r2SCAN+rVV10 gives initially bare amorphous Al2O3, after adsorbing 5.4 HF per nm² (1.11 nm² cell) (remark: a rebuilt layer, which a real surface needn't reach; one patch of a glass that a learned potential made; the slab may be too thin) an initial-state mean Bader charge of the surface oxygen atoms that go on to bond 1 added H of -1.70 e, an average Bader charge on surface O atoms with 1 added H, after surface modification of -1.51 e, an average backbond length to Al before the modification for surface O bound to 1 of the added H (intact backbonds only) of 1.727 Å and a ⟨d(O–Al)⟩ of the intact back bonds after modification for surface O bonded to 1 of the added H atoms of 1.850 Å.
r2SCAN+rVV10 predicts that a rearranged form of bare C54-TiSi2(001), after adsorbing 0.6 Cl per nm² (1.57 nm² cell) (remark: a rebuilt layer, which a real surface needn't reach) has an initial-state mean Bader charge of the surface titanium atoms that go on to bond 1 added Cl of 1.18 e, an average Bader charge on surface Ti atoms with 1 added Cl, after surface modification of 1.26 e, an average intact back-bond distance to Si and Ti prior to modification, for surface Ti subsequently coordinated by 1 added Cl of 2.643 Å and a modified-surface average length of uncleaved back bonds to silicon and titanium, for surface titanium bound to 1 of the introduced chlorine atoms of 2.685 Å.
r2SCAN+rVV10 gives initially unpassivated copper (110) surface with iodine adsorbed to an areal density of 11.2 atoms/nm² (0.72 nm² cell) (remark: a rebuilt layer, which a real surface needn't reach) a mean Bader charge before the modification, lifted surface Cu bonded to 3 I of the added atoms of 0.00 e, an average Bader atomic charge after the modification, for lifted surface Cu bonded to 3 of the added I of 0.37 e, a mean length before the modification step of the back bonds to copper that remain intact, at a lifted surface copper atom bonded to 3 of the added iodine atoms of 2.518 Å and a mean Cu–Cu back-bond length after modification (intact bonds, lifted surface Cu bound to 3 added I) of 2.519 Å.
r2SCAN+rVV10 gives initially bare Mo(110), after adsorbing 14.3 F per nm² (0.84 nm² cell) an initial-state mean Bader charge of the surface molybdenum atoms that go on to bond 2 added F of -0.07 e, an average Bader charge on surface Mo atoms with 2 added F, after surface modification of 0.53 e, an avg. Mo-Mo back bond length, surface before modification, intact bonds, surface Mo with 2 added F of 2.695 Å and a mean d(Mo–Mo) of intact back bonds, post-modification, surface Mo with 2 added F of 2.694 Å.
r2SCAN+rVV10 gives initially bare amorphous InGaZnO4, after adsorbing 5.2 H per nm² (1.16 nm² cell) (remark: a rebuilt layer, which a real surface needn't reach; one patch of a glass that a learned potential made) an initial-state mean Bader charge of the surface oxygen atoms that go on to bond 1 added H of -1.25 e, an average Bader charge on surface O atoms with 1 added H, after surface modification of -1.27 e, a mean length of the intact back bonds to Ga, Zn before the modification (surface O bonded to 1 H of the added atoms) of 1.846 Å and a mean length of the intact back bonds to Ga, Zn after the modification (surface O bonded to 1 H of the added atoms) of 1.896 Å.
r2SCAN+rVV10 gives (111)-oriented bixbyite In2O3 fluorinated to 3.4 bridging F per nm² and then covered with 1.1 adsorbed HF per nm² (1.78 nm² cell) (remark: a rebuilt layer, which a real surface needn't reach) an initial-state mean Bader charge of the surface oxygen atoms that go on to bond 1 added H of -1.25 e, an average Bader charge on surface O atoms with 1 added H, after surface modification of -1.27 e, an average backbond length to In before the modification for surface O bound to 1 of the added H (intact backbonds only) of 2.134 Å and a ⟨d(O–In)⟩ of the intact back bonds after modification for surface O bonded to 1 of the added H atoms of 2.154 Å.
r2SCAN+rVV10 predicts that initially bare NiAl(110), after adsorbing 17.3 N per nm² (0.92 nm² cell) (remark: a rebuilt layer, which a real surface needn't reach) has a mean Bader charge before the modification, lifted surface Ni bonded to 2 N of the added atoms of -1.81 e, an average Bader atomic charge after the modification, for lifted surface Ni bonded to 2 of the added N of 0.42 e, a Ni–Al bond length before modification, averaged over the intact back bonds of raised surface Ni bonded to 2 added N of 2.481 Å and an avg. Ni–Al backbond length, post-modification (intact bonds only, raised surface Ni with 2 added N attached) of 2.997 Å.
r2SCAN+rVV10 gives initially unpassivated nickel (111) surface with sulfur adsorbed to an areal density of 1.6 atoms/nm² (0.62 nm² cell) (remark: its electronic state is in doubt) an initial-state mean Bader charge of the surface nickel atoms that go on to bond 1 added S of -0.04 e, an average Bader charge on surface Ni atoms with 1 added S, after surface modification of 0.08 e, an avg. Ni-Ni back bond length, surface before modification, intact bonds, surface Ni with 1 added S of 2.445 Å and a mean d(Ni–Ni) of intact back bonds, post-modification, surface Ni with 1 added S of 2.473 Å.
r2SCAN+rVV10 gives initially clean rutile TiO2(110) with 2.6 adsorbed HF molecules per nm² (1.15 nm² cell) (remark: a rebuilt layer, which a real surface needn't reach; sensitive to the slab's thickness) an initial-state mean Bader charge of the surface oxygen atoms that go on to bond 1 added H of -1.04 e, an average Bader charge on surface O atoms with 1 added H, after surface modification of -1.23 e, an average backbond length to Ti before the modification for surface O bound to 1 of the added H (intact backbonds only) of 1.817 Å and a ⟨d(O–Ti)⟩ of the intact back bonds after modification for surface O bonded to 1 of the added H atoms of 2.015 Å.
r2SCAN+rVV10 predicts that initially unpassivated aluminum (100) surface with hydrogen adsorbed to an areal density of 9.4 atoms/nm² (1.27 nm² cell) has an initial-state mean Bader charge of the surface aluminum atoms that go on to bond 2 added H of 0.00 e, an average Bader charge on surface Al atoms with 2 added H, after surface modification of 1.02 e, an avg. Al-Al back bond length, surface before modification, intact bonds, surface Al with 2 added H of 2.839 Å and a mean d(Al–Al) of intact back bonds, post-modification, surface Al with 2 added H of 2.831 Å.
r2SCAN+rVV10 predicts that amorphous HfO2 with F (rearranged, 1.7 HF adsorbed per nm²) (1.20 nm² cell) (remark: a rebuilt layer, which a real surface needn't reach; one patch of a glass that a learned potential made) has an initial-state mean Bader charge of the surface hafnium atoms that go on to bond 1 added F of 2.72 e, an average Bader charge on surface Hf atoms with 1 added F, after surface modification of 2.77 e, a mean back-bond length before the modification step for surface hafnium that takes up 1 added F (only bonds to fluorine and oxygen that remain intact) of 2.062 Å and an average length of intact back bonds to F and O after modification, for surface Hf bonded to 1 added F of 2.073 Å.
r2SCAN+rVV10 gives monolayer MoS2, after adsorbing 5.7 H per nm² (1.40 nm² cell) (remark: this coverage is unstable against its neighbours, or a lower structure was missed) an initial-state mean Bader charge of the surface sulfur atoms that go on to bond 1 added H of -0.66 e, an average Bader charge on surface S atoms with 1 added H, after surface modification of -0.38 e, an average backbond length to Mo before the modification for surface S bound to 1 of the added H (intact backbonds only) of 2.403 Å and a ⟨d(S–Mo)⟩ of the intact back bonds after modification for surface S bonded to 1 of the added H atoms of 2.616 Å.